| Compound | Symmetry | System | Functional | Specific surface energy [J/m²] |
|---|---|---|---|---|
| B4 W1 Y1 | Pbam, no. 55 | (041) slab | r²SCAN+rVV10 | 2.76 |